Calculated properties

When Ca2UO5 in P21/c is calculated with r2SCAN, the calculated band gap is 2.4 eV.
We ran r2SCAN on Au3LaC3 in R-3m, No. 166 and found that its calculated band gap is 0.0 eV.
When TmPtScO5 in P1 is calculated with r2SCAN (remark: 4f levels left out), the calculated band gap is 2.2 eV.
When MgIn2GeN4 in I-42m is calculated with HSE06, the calculated band gap is 1.9 eV.
We ran DD-r2SCANH on Ca2SiO4 in Fd-3m, No. 227 and found that its calculated band gap is 5.7 eV.
When MoAl2O5 in P-1, No. 2 is calculated with r2SCAN, the calculated band gap is 0.8 eV.
When Sc4CS3 in C2/m, No. 12 is calculated with r2SCAN, the calculated band gap is 0.0 eV.
When TiBi2Te5 in P-3, No. 147 (spin polarization neglected) is calculated with r2SCAN+rVV10, the calculated band gap is 0.0 eV.